Computed values

## bare Mo(110), Cl atom (bonded to 3 Mo of the surface) of the adsorbed product of the step WCl5 → WCl4* + Cl*, coverage 0.89 per nm²
RPBE ΔSCF on r2SCAN+rVV10 geometries results
remark: not checked against measurements; the product may have lower forms
ΔBE(Cl 2p3/2) vs. Cl bonded to H in HCl(g) (adsorbate-free surface work function Φ added): -3.62 eV

## carbon diffusion along the (10-12)[1-210] symmetric tilt grain boundary in hexagonal close-packed ruthenium
RPBE results
remark: the same calculation in r2SCAN missed its lab check
interstitial C Em ∥ [1-210]: 0.77 eV
interstitial C Em ∥ [10-1-1]: 1.94 eV

## bilayer SnS2 (antiparallel, AbC AcB stacking), biaxially strained by +4%, stacking written from the bottom layer up, anion sites capitalized
HSE06-D3(BJ) on r2SCAN+rVV10 geometries results
remark: not checked against measurements
potential step (top vacuum minus bottom vacuum): 13.2 mV

## HCOO(a) → HCO(a) + O(a) on the Ir(211) facet
optB88-vdW//rev-vdW-DF2 results
remark: not checked against measurements
reaction energy at infinite separation of the adsorbed species: 0.03 eV

## reaction W(CO)(N2)(g) → W(CO)(g) + N2(g)
PBE0-D3(BJ)//ωB97X-D3(BJ) results
remark: not checked against measurements; a ground state's spin is unsure
dissociation energy at 0 K: 1.00 eV

## scission of the Si-N bond of SiF3-NHSi(OH)3 (a Si3N4 model cluster) by HF2⁻ in aqueous solution, 3 additional explicit water molecules, 1 M etchant, associative mechanism
PBE0-D3(BJ)/SMD//B3LYP-D4 results
remark: this method missed its lab check; the vibrations don't confirm a saddle
G_rel of the Si–F bond-forming, H-transfer transition state TS1 (25 °C, zero at separated reactants): 15.1 kJ mol⁻¹

## In-Ga-Zn oxide (amorphous, 2:2:1 metal atomic ratio), O atom (bonded to 2 In, 1 Ga and 1 Zn at 1.85 to 2.42 Å), pristine, quenched model 7
HSE06 on r2SCAN geometries results
remark: such values missed their lab check; a learned potential made the glass; the sign means little, as η is near 1
¹⁷O C_Q: -2.40 MHz

## GaAs, substitutional C impurity at the Ga site, 1E20 defects/cc, defect charge +1, free-carrier scattering off
PBEsol (partly with r2SCAN force constants) + T-matrix and Boltzmann transport results
remark: the same calculation in r2SCAN missed its lab check on dopants that give free carriers; the defect's scattering is probably a little low
lattice thermal conductivity reduction at 300 K: 28 %
Δ(1/κ) at 300 K: 11 m K/kW

## hydroxylated m-ZrO2(-111) with 4.5 bridging OH/nm², reaction O-H* + Ru(chd)(CO)3 → O-Ru(CO)3(chd·H)* (Ru(chd)(CO)3 = tricarbonyl(1,3-cyclohexadiene)ruthenium), cell footprint 1.33 nm², gas pressure set to 10 Pa
transition-state theory on optB88-vdW//r2SCAN+rVV10 results
remark: r2SCAN+rVV10 missed its lab check on sticking probabilities; a lower path may exist; the product can fall back, so it assumes a further step that takes 1 s; with estimated vibrations
log10 of the site-normalised net rate (s⁻¹) at 150 °C, parallel reactions not considered: -16.5
log10 of the site-normalised net rate (s⁻¹) at 250 °C, parallel reactions not considered: -14.0
log10 of the site-normalised net rate (s⁻¹) at 350 °C, parallel reactions not considered: -12.7
log10 of the site-normalised net rate (s⁻¹) at 450 °C, parallel reactions not considered: -13.1

## amorphous SiO2 with 4.1 OH per 100 Å² of surface, reaction O-H* + MoOCl4 → O-MoOCl3* + HCl at a full inhibitor layer of trimethoxy(propyl)silane (bound by Si(nPr)(OMe)3 + H* → SiC5H13O2* + CH4O; 2.8 per nm²), cell footprint 1.45 nm², gas pressure set to 10 Pa
transition-state theory on optB88-vdW//r2SCAN+rVV10 results
remark: not checked against measurements; one patch of a glass that a learned potential made; the slab has a lower form; with estimated vibrations
base-10 logarithm of the unimolecular rate constant from the adsorbed state in s⁻¹ at 400 °C: -9.7

## bilayer of WSSe (Se-W-S from the bottom) on WSe2 sliding from AbA BcB to AbA CaC stacking, stacking sequence read from the bottom up, capital letters denote anions, lattice-matched by strain
optB86b-vdW results
remark: not checked against measurements
lattice constant a: 3.262 Å
change in the electrostatic potential step (top vacuum minus bottom vacuum): 86.9 mV
switchable out-of-plane polarization P_2D (half the absolute change in dipole per area): 0.385 pC/m

## c-In2O3, complex of a substitutional Ti impurity at the In site and an O interstitial, charge 0, spin 1/2, on the In site with 6 O at a mean 2.19 Å, about C1 symmetry, nucleus: In with 6 O at 2.12 to 2.20 Å, 3.76 Å from the atom with the most spin
DD-PBE0 on HSE06 geometries results
remark: this charge is never the stable one
quadrupolar coupling constant CQ of ¹¹⁵In: 125 MHz
Voronoi spin population of the atom: 0.000 electrons

## interstitial H in amorphous In-Ga-Zn oxide (In:Ga:Zn = 1:3:2), 168-atom sample no. 3
DD-PBE0 + transition-state theory with r2SCAN prefactors results
remark: a learned potential made the glass; the activation energy is too high, to judge by measurements
Ea from an Arrhenius fit of the defect diffusivity over 100–400 °C, charge state +1: 1.72 eV
log10 of the diffusion prefactor in cm²/s (charge +1, 100 to 400 °C): -1.4

## SiF3(NH3)⁺ + F + 2e⁻ channel in electron ionization of gaseous SiF4(NH3)
CCSD(T)//ωB97X-D3(BJ) results
remark: not checked against measurements
thermochemical threshold Eth(0 K): 12.35 eV

## CH2CHO(a) → CHCHO(a) + H(a) on the Cu(111) facet
harmonic transition-state theory on RPBE//rev-vdW-DF2 results
log₁₀ of the forward rate constant kf (s⁻¹) at 200 °C: 1.5
log₁₀ of the forward rate constant kf (s⁻¹) at 300 °C: 3.5
log₁₀ of the forward rate constant kf (s⁻¹) at 400 °C: 4.9
log10 kb (s⁻¹ per site, unit coverages) at 300 °C: 5.8

## CH2N5⁻ binding to [Fe(H2O)6]³⁺ in water (giving [Fe(CH3N5)(OH)(H2O)4]²⁺ + H2O), ligand, in any protonation state: 5-aminotetrazolate
LC-ωPBE-D3(BJ)/SMD//B3LYP-D4 with no outer waters results
remark: the same calculation in ωB97M-V/SMD missed its lab check; the method's mean absolute error on like measurements is 8.8 log units
log10 K_assoc at T = 25 °C: 20.2